Computed values

InGaZnO4 (amorphous, low density, 5.24 g/cm³), O atom (of a hydroxyl; neighbours Zn at 1.95 Å (which has 4 O), In at 2.19 Å (6 O); H at 0.963 Å; 0.96 Å from the defect) at interstitial H (charge -1; as a hydroxyl; nearest metals Zn at 2.5 Å, Ga at 2.7 Å, In at 2.9 Å, Ga at 3.3 Å and Ga at 3.6 Å) / HSE06 ΔSCF on r2SCAN geometries (remark: a learned potential made the glass; metals trap two of the electrons, and in HSE06 such forms are almost never as stable as charge +1; includes a lasting rearrangement of the glass; without the cell's charged background, about 0.2 eV higher per unit of positive charge) / oxygen 1s core-level binding energy minus its mean value in the film without defects: 0.88 eV
OH/H-terminated Si(100)-(2×1) (one of each per dimer, all OH on the same side of the dimer row), O atom (in C2HF3O2; bonded to H and C) of reacted CF3COOH (inserted into a surface Si-Si bond), θ = 0.85 nm⁻² / PBEsol ΔSCF on r2SCAN+rVV10 geometries (remark: not checked against measurements; other products may be lower) / O 1s binding energy shift relative to O bonded to H and C in gas-phase CF3COOH: -3.62 eV
clean (0001)-oriented α-Al2O3 surface, O atom (bonded to C, and to Al of the surface; accepting an H bond from O) of intact adsorbed hexafluoroacetylacetone (enol), θ = 0.73 nm⁻² / HSE06 ΔSCF on r2SCAN+rVV10 geometries (remark: not checked against measurements; at best metastable, as a reacted form is lower; a bond of the surface opens) / core-level O 1s binding-energy shift (relative to O bonded to C in gaseous Hhfac): -1.55 eV
amorphous In-Zn oxide (In:Zn = 2:1), O atom (neighbours Zn at 1.97 Å (which has 4 O), In at 2.11 Å (4 O), In at 2.17 Å (6 O); 2.33 Å from the defect) at an O vacancy (charge +2; the missing O was bonded to 3 In and 1 Zn; nearest metals In at 2.1 Å, In at 2.2 Å, Zn at 2.3 Å, In at 2.7 Å and Zn at 3.2 Å) / LAK ΔSCF on r2SCAN geometries (remark: not checked against measurements; a learned potential made the glass; includes a lasting rearrangement of the glass; without the cell's charged background, about 0.2 eV higher per unit of positive charge) / oxygen 1s core-level binding energy minus its mean value in the film without defects: 0.15 eV
amorphous ternary oxide containing gallium and zinc in a mole ratio of 1 to 1, O atom (neighbours Ga at 1.89 Å (which has 4 O), Ga at 1.90 Å (5 O), Ga at 1.99 Å (4 O); 3.97 Å from the defect) at an O vacancy holding one H (charge +1; as H on metal; the missing O was bonded to 2 Ga and 1 Zn; nearest metals Zn at 1.9 Å, Ga at 2.1 Å, Ga at 2.2 Å, Ga at 3.2 Å and Zn at 3.2 Å) / r2SCAN ΔSCF (remark: not checked against measurements; a learned potential made the glass; without the cell's charged background, about 0.2 eV higher per unit of positive charge) / oxygen 1s core-level binding energy minus its mean value in the film without defects: 0.29 eV
HfZrO4 (space group Pc), W on Hf's site next to interstitial O, polar orthorhombic phase, Hf and Zr in alternate (001) planes, charge 0, on the O site with 2 Hf at 2.04 to 2.13 Å and 1 Zr at 2.17 Å, atom: O with 1 W at 1.84 Å, 1 O at 2.29 Å and 2 Zr at 2.39 to 2.40 Å, part of the defect / r2SCAN ΔSCF (remark: such values missed their lab check) / O 1s core-level binding energy shift relative to the average over O sites in the perfect crystal: -0.09 eV / initial-state contribution to the O 1s core-level shift relative to the average over O sites in the perfect crystal: 0.35 eV / final-state term of the O 1s CLS (referenced to the mean of all O sites in the defect-free bulk): -0.44 eV
α-cristobalite SiO2(101) with 4.9 single silanols per nm², O atom (in Cl2HHfO; bonded to H and Hf; accepting an H bond from O) of the adsorbed product of the step O-HfCl3* + H2O → O-HfCl2(OH)* + HCl (earlier: HfCl4 binds at O-H and loses Cl as HCl), coverage 0.61 per nm² / r2SCAN ΔSCF on r2SCAN+rVV10 geometries (remark: not checked against measurements; the product may have lower forms) / O 1s CLS relative to O coordinated to 2 H in an isolated H2O molecule: -1.84 eV / O 1s CLS in the initial-state approximation, relative to O bonded to 2 H in an isolated H2O molecule: 0.73 eV / core-hole screening part of the O 1s CLS relative to O coordinated to 2 H in an isolated H2O molecule: -2.57 eV
TaN(100) (cubic, clean, distorted), O atom (in OH; bonded to H, and to Ta of the surface) of reacted acetic acid (split into C2H3O (on Ta) and OH (on Ta)), θ = 0.65 nm⁻² / PBEsol ΔSCF on r2SCAN+rVV10 geometries (remark: not checked against measurements; the thin slab distorts; the surface is metastable, as it has a lower form; the slab is probably too thin, so it may be 0.4 eV off; other products may be lower) / ΔBE(O 1s) vs. O bonded to H and C in AcOH(g), bare-surface work function added: -5.29 eV
amorphous ternary oxide containing indium and gallium in a mole ratio of 2 to 1, O atom (neighbours Ga at 1.80 Å (which has 4 O), Ga at 1.81 Å (4 O); 1.99 Å from the defect) at an O vacancy (charge 0; the missing O was bonded to 2 In and 1 Ga; nearest metals In at 1.7 Å, In at 1.7 Å, Ga at 2.6 Å, Ga at 3.1 Å and Ga at 3.3 Å) / LAK ΔSCF on r2SCAN geometries (remark: not checked against measurements; a learned potential made the glass; it may ionize in a larger cell) / oxygen 1s core-level binding energy minus its mean value in the film without defects: -0.66 eV
β-Ga2O3 (space group No. 12), N_O, charge -1, on the O site with 4 Ga at 1.87 to 2.07 Å, atom: O with 4 Ga at 1.84 to 2.15 Å, 2.7 Å from the defect / HSE06 ΔSCF on r2SCAN geometries (remark: such values missed their lab check) / O 1s core-level shift relative to the same site in the perfect crystal: -0.71 eV / O 1s core-level binding energy shift relative to the average over O sites in the perfect crystal: -0.61 eV
Al-doped HfO2/SiO2/Si(001), O atom (bonded to 1 Si at 1.60 Å and 1 Hf at 1.99 Å with an angle of 129°; 2.4 Å into the amorphous SiO2 from the SiO2/HfO2 interface nearest the channel's upper face) in a stack / HSE06 ΔSCF (remark: atoms' shifts narrowly missed their lab check; one small model of the interface) / O 1s CLS (ref. mean BE inside a-SiO2 on the upper channel surface): -1.31 eV
amorphous SiO2 capped with amorphous Al2O3, O atom (bonded to 1 Si at 1.61 Å and 1 Al at 1.72 Å with an angle of 122°; 4.0 Å from the defect's centre; 0.8 Å into the amorphous SiO2 from the interface) at interstitial H (charge -1; 0.3 Å into the amorphous SiO2 from the interface) in a stack / HSE06 ΔSCF (remark: atoms' shifts narrowly missed their lab check; one small model of the interface; includes a wider rearrangement of the stack; atoms move off their sites; includes this model's interface dipole; not converged with the cell's size) / O 1s binding energy shift relative to the average inside the defect-free amorphous Al2O3: -1.13 eV